DFT results

[GGA-PBEsol] HfO2 in the orthorhombic Pbcn structure with 6.25% La and 6.25% Nb substitution on the cation sublattice, coherent with the (001) plane of the polar phase at -2% biaxial strain, in its own most stable orientation, one SQS supercell (Hf28La2Nb2O64) (remark: not checked against measurements): energy above the polar Pca2_1 film = 13.7 meV per formula unit
[r²SCAN+rVV10] P42/nmc tetragonal ZrO2, Lu on 6.25% of cation sites, compensating O vacancies on 1.56% of O sites, coherent with the (111) plane of the polar phase at -2% biaxial strain, in its own most stable orientation, one SQS supercell (Zr30Lu2O63) (remark: this method missed its lab check): energy above the polar Pca2_1 film = -14.1 meV per formula unit
[GGA-PBEsol] P42/nmc tetragonal ZrO2, La on 6.25% of cation sites, compensating O vacancies on 1.56% of O sites, coherent with the (111) plane of the polar phase at 0% biaxial strain, in its own most stable orientation, one SQS supercell (Zr30La2O63) (remark: the same calculation in r2SCAN+rVV10 missed its lab check): energy above the polar Pca2_1 film = 0.9 meV per formula unit
[r²SCAN+rVV10] P42/nmc tetragonal Hf0.5Zr0.5O2, Sr on 3.12% of cation sites, compensating O vacancies on 1.56% of O sites, coherent with the (111) plane of the polar phase at +3% biaxial strain, in its own most stable orientation, one SQS supercell (Zr16Hf15SrO63) (remark: this method missed its lab check; the tetragonal cell is distorted, and is tetragonal only on average): energy above the polar Pca2_1 film = 0.0 meV per formula unit
[HSE06 on r²SCAN+rVV10 geometries] Be-substituted Pbca HfO2 (antipolar orthorhombic), Be/(all cations) = 3.12%, compensating O vacancy site fraction = 1.56%, coherent with the (111) plane of the polar phase at -2% biaxial strain, in its own most stable orientation, one SQS supercell (Hf31BeO63) (remark: not checked against measurements): energy above the polar Pca2_1 film = -16.1 meV per formula unit
[r²SCAN] P42/nmc tetragonal Hf0.5Zr0.5O2, Lu on 6.25% of cation sites, compensating O vacancies on 1.56% of O sites, coherent with the (001) plane of the polar phase at -2% biaxial strain, in its own most stable orientation, one SQS supercell (Hf15Zr15Lu2O63) (remark: the same calculation in r2SCAN+rVV10 missed its lab check): energy above the polar Pca2_1 film = 21.4 meV per formula unit
[r²SCAN] P21/c HfO2 with 6.25% of the cations replaced by In, charge-balanced by O vacancies at 1.56% site concentration, coherent with the (111) plane of the polar phase at 0% biaxial strain, in its own most stable orientation, one SQS supercell (Hf30In2O63) (remark: not checked against measurements; the monoclinic phase is strongly distorted): energy above the polar Pca2_1 film = 18.7 meV per formula unit
[r²SCAN+rVV10] tetragonal (P42/nmc) ZrO2 with Sr on 6.25% of the cation sites and compensating vacancies on 3.12% of the O sites, clamped to the polar phase's (111) plane at -2% biaxial strain, in its own lowest orientation, one quasi-random Zr30Sr2O62 cell (remark: this method missed its lab check): energy above the polar Pca2_1 film = -29.7 meV per formula unit
[HSE06 on r²SCAN+rVV10 geometries] tetragonal (P42/nmc) ZrO2 with La on 12.5% of the cation sites and compensating vacancies on 3.12% of the O sites, clamped to the polar phase's (001) plane at 0% biaxial strain, in its own lowest orientation, one quasi-random Zr28La4O62 cell (remark: the same calculation in r2SCAN+rVV10 missed its lab check; the polar phase is strongly distorted): energy above the polar Pca2_1 film = -21.1 meV per formula unit
[GGA-PBEsol] P21/c HfO2 with 12.5% of the cations replaced by Sc, charge-balanced by O vacancies at 3.12% site concentration, coherent with the (111) plane of the polar phase at +2% biaxial strain, in its own most stable orientation, one SQS supercell (Hf28Sc4O62) (remark: not checked against measurements): energy above the polar Pca2_1 film = -2.4 meV per formula unit
[r²SCAN+rVV10] polar orthorhombic (Pca21) HfO2 with Al on 12.5% of the cation sites and compensating vacancies on 3.12% of the O sites, clamped to the polar phase's (001) plane at +2% biaxial strain, in its own lowest orientation, one quasi-random Hf28Al4O62 cell (remark: not checked against measurements; a more distorted form of the stress-free polar phase is lower; the best-oriented polar phase is strongly distorted): energy above the polar Pca2_1 film = -19.1 meV per formula unit
[HSE06 on r²SCAN+rVV10 geometries] polar orthorhombic (Pca21) HfO2 with Sr on 6.25% of the cation sites and compensating vacancies on 3.12% of the O sites, coherent with the (111) plane of the polar phase at -2% biaxial strain, in its own most stable orientation, one SQS supercell (Hf30Sr2O62) (remark: not checked against measurements): energy above the polar Pca2_1 film = 0.0 meV per formula unit
[LDA] polar orthorhombic (Pca21) HfO2 with Ba on 6.25% of the cation sites and compensating vacancies on 3.12% of the O sites, coherent with the (111) plane of the polar phase at -2% biaxial strain, in its own most stable orientation, one SQS supercell (Hf30Ba2O62) (remark: not checked against measurements): energy above the polar Pca2_1 film = 0.0 meV per formula unit
[r²SCAN+rVV10] HfO2 (Pca2₁) doped with Sn at 6.25% of the cation sublattice, coherent with the (001) plane of the polar phase at -2% biaxial strain, in its own most stable orientation, one SQS supercell (Hf30Sn2O64) (remark: not checked against measurements): energy above the polar Pca2_1 film = -22.7 meV per formula unit
[GGA-PBEsol] oxygen-deficient tetragonal ZrO2 (P42/nmc), 3.12% of O sites vacant with no charge compensation, epitaxially constrained to the polar phase's 0% biaxially strained (001) plane, in its own most stable orientation, Zr32O62 cell (remark: the same calculation in r2SCAN+rVV10 missed its lab check): energy above the polar Pca2_1 film = 28.4 meV per formula unit